Calculated properties

HISS + one-dimensional multiphonon theory with HSE06 coupling gives a germanium–germanium defect pair (Ge_Si–Ge_Si) in beta-Si3N4 [P6_3/m] (total spin moment of 1 μB in the -1 charge state and 0 μB in the -2 charge state, with a metastable structure in the -2 charge state) (remark: one charge is never the lowest (negative U); such values missed their lab check badly, and real capture can be far faster) a direct multiphonon electron capture cross-section at room temperature, charge state -1 of 3.4e-18 cm².

PBE0-D3(BJ)//ωB97X-D3(BJ) predicts that the gas-phase abstraction Ru(CH2CHCH2)2(cod) + CH3 → Ru(cyclo[CH2CH2CHCHCH2CHCHCH])(CH2CHCH2)2 + CH4 (cod: 1,5-cyclooctadiene) (remark: the same calculation in ωB97M-V missed its lab check on activation energies) has a 298 K activation enthalpy for the doublet channel measured from the separated-reactant asymptote of 18.6 kJ/mol.

r²SCAN predicts that a sulfur–hydrogen defect pair (S_C–H_i) in diamond (C) (most stable configuration of each charge state) (remark: one charge would lose its carrier to a band) has a (0/-) level relative to the valence band maximum of 4.58 eV, a shift per unit pressure of the (0/-1) defect level measured from the valence band edge, ET − EV of 6 meV/GPa and a pressure coefficient of the depth of the (0/-1) charge transition level below the conduction band edge of -1 meV/GPa.

r2SCAN-D4/SMD//B3LYP-D4 predicts that the aqueous cleavage of the In-O bond of In(OH)F(H2O)-OIn(OH)2(H2O) (a cluster model of In2O3) by acid hydrolysis with H3O⁺ (3 further explicit waters, etchant at 1 mol/L, hydrolysis) (remark: this method missed its lab check; the change with temperature is unreliable; the metal has fewer neighbors than in many solids, so may react far more easily than its film; the metal may hold too few waters; ωB97M-V's barriers on metals are below measured ones; forms with a further bridge, which can be much lower, were left out) has a log10 of the Eyring rate constant per bond (s⁻¹) at 80 °C and 1 M etchant of 6.9 and a log10 of the Eyring rate constant per bond (s⁻¹) at 160 °C and 1 M etchant of 7.9.

HSE06 gives platinum on the aluminum site in alpha-Al2O3 (charge -1, spin 1, about C3 symmetry, nucleus: O with 4 Al at 1.85 to 1.99 Å, 4.8 Å from the atom with the most spin, mean of 3 alike) a ¹⁷O principal hyperfine coupling constant (smallest in magnitude) of -1.13 MHz, a principal component of A(¹⁷O) with the second-largest magnitude of -1.15 MHz, a principal component of A(¹⁷O) with the largest absolute value of -2.51 MHz and a core-polarisation term of the isotropic ¹⁷O HFCC of 0.28 MHz.

binary-encounter-Bethe (BEB) theory on G0W0 levels//ωB97X-D3(BJ) gives gaseous BH(OH)2 (name: dihydroxyborane) (remark: not checked against measurements) a Maxwellian EII rate coefficient at kT_e = 2 eV of 4.4e-17 m³/s, a Maxwellian EII rate coefficient at kT_e = 3 eV of 5.5e-16 m³/s, a Maxwellian EII rate coefficient at kT_e = 5 eV of 4.9e-15 m³/s and a Maxwellian EII rate coefficient at kT_e = 10 eV of 3.2e-14 m³/s.

r2SCAN on r2SCAN+rVV10 geometries gives the reaction Si-O + CH3OH → Si-OCH3 + H-O of one molecule with one Si-O bond in Si22C22O33H66 model of organosilicate glass (SiCOH) with a methyl-to-silicon ratio of 1 (at a typical Si–O–Si linkage of 132°, breaking bond 1.62 Å, target Si bonded to 3 O and 1 C, leaving O to 2 Si) (remark: barely checked against measurements; the glass is a bond-switching model; probably about 0.2 eV too low, to judge by coupled cluster on molecules) a ΔE‡ (relative to the separated gas molecule and glass) of 1.82 eV and an Ea (from the molecule's lowest state next to the bond) of 2.07 eV.

r²SCAN predicts that B on Si's site next to C on Si's site in 4H-SiC [P63mc] (4H polytype, charge 0, C1 symmetry, local vibrational mode: the highest of 5 found about its light atoms, mostly of atoms other than the defect's C and B, in a phonon gap) (remark: further local modes may be missing) has a fractional contribution to the mode kinetic energy from one C neighbor 1.68 Å from the defect's C of 0.29, a kinetic-energy fraction of the mode carried by the higher-contributing of 2 C atoms 1.69 Å from the defect's C of 0.08, a squared amplitude of the normalised mass-weighted eigenvector on a C atom 1.64 Å from the defect B, larger of 2 such values of 0.08, a kinetic energy distribution (KED) fraction of the mode for C at 1.69 Å from the defect C (lower-share atom of 2) of 0.06, a kinetic energy fraction of the mode localized on the smaller contributor of the 2 C neighbors at 1.64 Å from the defect B of 0.05 and a kinetic energy distribution (KED) fraction for the C atom in the defect of 0.04.

HSE06 on r2SCAN geometries gives an In atom (neighbours O at 2.05, 2.07, 2.14, 2.16 and 2.20 Å; nearest metal Zn at 3.04 Å; 5.11 Å from the defect) at an O vacancy with one H 2.5 Å away (charge 0; as H on metal; the missing O was bonded to 1 Ga and 2 Zn; the metals nearest to the vacant site are Ga at 1.7 Å, Zn at 1.8 Å, Zn at 2.2 Å, Ga at 3.5 Å and Zn at 3.6 Å) in low-density non-crystalline InGaZnO4 (mass density 5.24 g/cm³) (remark: not checked against measurements; a learned potential made the glass; this method's Ga and In couplings were 30 to 70% too small in two measured radicals; the isotropic part lacks core polarization; this form is never the stable one in HSE06) an isotropic part of the ¹¹⁵In hyperfine tensor of 42.9 MHz, a smallest-magnitude eigenvalue of the In-115 hyperfine matrix of 39.9 MHz, an intermediate-magnitude principal value of the ¹¹⁵In hyperfine tensor of 40.6 MHz and a ¹¹⁵In A-tensor principal value (largest by absolute value) of 48.2 MHz.

rev-vdW-DF2 predicts that an ordered monolayer of the phosphonic acid C10H6F17O3P (R-PO(OH)2 → RPO3H* + ½ H2, R = 1H,1H,2H,2H-perfluorodecyl) on bare (0001)-oriented rhenium surface (areal density 3.05 nm⁻², 1-molecule supercell) (remark: this kind of calculation missed its lab check; such changes were mostly too negative) has a work function difference (coated minus uncoated) of -0.50 eV.

r²SCAN gives an oxygen–vacancy defect pair (O_As–V_As) in ZB GaAs (total magnetic moment 0 μB for q = 0 and 1 μB for q = -1) (remark: one charge is never the lowest (negative U); the same atoms are lower as another defect; such energies were too low in their lab check) a vertical electron photoionization energy of the defect in charge state -1 of 0.36 eV and a vertical emission energy for radiative capture of a hole by the defect in charge state -1 of 0.60 eV.

r2SCAN ΔSCF on HSE06 geometries gives an N atom (bonded to 4 Ga at 1.92 to 1.99 Å; 3.3 Å from the defect's centre; 3.5 Å into the GaN from the interface) at an N vacancy (charge -1; 4.4 Å into the GaN from the interface) in a stack of SiO2 on (1-100) GaN (remark: atoms' shifts narrowly missed their lab check; one small model of the interface) a ΔBE (N 1s, same atom, with defect minus without) of -0.74 eV.

rev-vdW-DF2 gives the fragmentation of surface-bound Ni(cyclo[CCHCHCHCH]) into Ni and cyclo[CCHCHCHCH] adsorbates on aluminum-terminated Ni2Al3(10-11) (remark: the saddle is mainly another motion than the bond's breaking) a r(Ni···C) of the scissile bond in the transition structure of 3.08 angstrom, a magnitude of the imaginary frequency at the transition state in the rigid-slab approximation of 94 cm-1, a Q_ads^TS (Bader, net) of -3.41 e and a zero-point energy contribution to the forward activation barrier of -0.07 eV.

DD-PBE0 predicts that the F_O defect in a-In-Ga-Zn-O with a cation ratio of In:Ga:Zn = 1:3:2 (O position, pre-defect bond distances (Å): 1.85 (Ga), 2.06 (In), 2.12 (In), 2.47 (Zn), EC − EF = 0, ref. ½F2 and ½O2) (remark: a learned potential made the glass; not checked against measurements; one site in one model; it settled at another place or with other bonds) has a defect formation energy E^f[X^q] for q = +1 of -0.44 eV.

HSE06 predicts that Os on Si's site in alpha-quartz SiO2 [P3221] (charge -1, spin 3/2, about C2 symmetry, nucleus: O with 2 Si at 1.61 Å, 4.44 Å from the atom with the most spin, mean of 2 alike) has a ¹⁷O principal hyperfine coupling constant (smallest in magnitude) of -0.11 MHz, a principal component of A(¹⁷O) with the second-largest magnitude of -0.13 MHz, a principal component of A(¹⁷O) with the largest absolute value of -0.57 MHz and a core-polarisation term of the isotropic ¹⁷O HFCC of 0.03 MHz.

BEEF-vdW on rev-vdW-DF2 geometries gives an ordered monolayer of the phosphonic acid C11H26NO3P (R-PO(OH)2 → RPO3H* + H*, R = 11-aminoundecyl, H* on a surface anion) on bare wurtzite ZnO(10-10) (remark: not checked against measurements; a small difference, which magnifies errors; at one density or more, a proton has passed between the heads, so the equation gives their average form) a ΔE per added molecule (2.98 → 3.98 molecules/nm², ΔE < 0 favorable) of -2.0 eV.

r2SCAN on HSE06 geometries gives a fluorine–nitrogen defect pair (F_O–N_O) in Si2N2O [Cmc2_1] (q = +1, S = 1/2, approximate Cs symmetry) a spin population summed over all F atoms of 0.00 electrons, a spin population summed over all N atoms of 0.98 electrons, a spin population summed over all O atoms of 0.01 electrons and a spin population summed over all Si atoms of 0.00 electrons.

LDA predicts that Ca+W co-substituted Hf0.5Zr0.5O2 with the tetragonal P42/nmc structure (cation-site fractions: 3.12% Ca, 3.12% W) (σ = 0, single SQS configuration, Hf15Zr15CaWO64) (remark: the same calculation in r2SCAN+rVV10 missed its lab check; linear only in small fields) has a direction-averaged clamped-strain static permittivity of 46.4, a smallest principal component of the clamped static dielectric tensor of 21.8, an intermediate principal component of the static permittivity tensor (clamped) of 51.8 and a maximum principal static dielectric constant, strain-clamped of 65.5.

CCSD(T)//ωB97X-D3(BJ) predicts that the gas-phase abstraction Al(CH3)2Cl + NH2 → Al(CH2)(CH3)Cl + NH3 has an enthalpy of reaction at 298 K of -35.6 kJ/mol.

RPBE on rescaled r2SCAN geometries predicts that a freestanding NW (wire axis ∥ [111], D = 0.77 nm) of AlNb3 [Pm-3n] (periodic Al6Nb18 cell of 24 atoms, current parallel to the wire, at 300 K) (remark: not checked against measurements; functionals differ widely on its moments) has a conductance in the ballistic limit (Fermi energy shifted by -0.2 eV) of 5.19 G₀, a conductance in the ballistic limit (Fermi energy shifted by -0.1 eV) of 5.57 G₀, a conductance in the ballistic limit (Fermi energy shifted by +0.1 eV) of 2.75 G₀ and a conductance in the ballistic limit (Fermi energy shifted by +0.2 eV) of 1.75 G₀.

PBE0-D3(BJ)/SMD//B3LYP-D4 gives the cleavage of the Ga–N bond by H3PO4 in water for the GaCl2(H2O)-NH2 cluster model of GaN (extra explicit waters: 3, etchant: 1 M, path: new group binds to the metal first) (remark: this method missed its lab check; includes the metal's uptake of water; the metal may hold too few waters) a G(reactant complex) − G(separated reactants) at 25 °C of 13.4 kJ/mol, a relative Gibbs energy ΔG of the intermediate (bond uncleaved, incoming non-water group bound to the metal, 25 °C, separated reactants as zero) of -3.1 kJ/mol and a Gibbs energy at 25 °C of the second transition state, where the gallium–nitrogen bond breaks, referenced to infinitely separated reactants of 35.9 kJ/mol.

ωB97M-V/SMD//B3LYP-D4 predicts that the aqueous cleavage of the Ge-Si bond of Ge(OH)-Si at a corner of a ten-atom cage cut from silicon and capped with H, as on a (111) face, with Si elsewhere (a cluster model of SiGe) by water (model with 3 extra explicit waters, reacting directly in pure water without forming an adduct) (remark: this method missed its lab check; the change with temperature is unreliable; ωB97M-V's barriers for Ge and SiGe are far above those from measured etch rates) has a Gibbs free energy of activation ΔG‡ at 80 °C for the greatest climb from the reactants or any previously reached minimum of 159.6 kJ/mol, a log10 of the Eyring rate constant per bond (s⁻¹) in pure water at 80 °C of -10.7, a Gibbs free energy of activation ΔG‡ at 160 °C for the greatest climb from the reactants or any previously reached minimum of 173.1 kJ/mol and a log10 of the Eyring rate constant per bond (s⁻¹) in pure water at 160 °C of -7.9.

ωB97X-D3(BJ) gives the gas-phase proton-transfer reaction Ta(CH3)2(OH)Cl2 + H2O → Ta(CH3)(OH)2Cl2 + CH4 an entropy of activation at 298 K and 1 bar (singlet pathway, from separated reactants) of -161.4 J/(mol K) and a zero-point energy of the singlet transition state relative to the separated reactants of 0.2 kJ/mol.

r2SCAN+rVV10 gives the reaction Si-N + CH3OH → Si-OCH3 + H-N of one molecule with one Si-N bond in a-SiBCN containing 8 at.% H (Si28B24N54C8H10 cell) (one bond chosen as representative, 1.79 Å long, coordination 4 N at the attacked Si and 3 Si at the leaving N, angles to the bond at that N 114° and 132°) (remark: this method missed its lab check on reaction energies; the glass is a bond-switching model; other bonds change too; this glass's gap and easiest reactions may be those of defects; the attacked bond doesn't fully break) an energy of reaction from the separated gas molecule and glass, negative when energetically favored of 1.70 eV.